Compound & Case & Method & Remark & ¹⁷O QCC (C_Q) [MHz] \\
\hline
amorphous InGaZnO$_{4}$ (a-InGaZnO$_{4}$) & O atom (bonded to 1 In, 1 Ga and 1 Zn; 2.46 Å from the defect) at an O vacancy holding one H (charge +1; as H on metal; the missing O was bonded to 2 Ga and 1 Zn; nearest metals Zn at 2.2 Å, Ga at 2.2 Å, Ga at 2.4 Å, Zn at 2.8 Å and Ga at 3.2 Å) & HSE06 on r2SCAN geometries & such values missed their lab check; a learned potential made the glass & 5.57 \\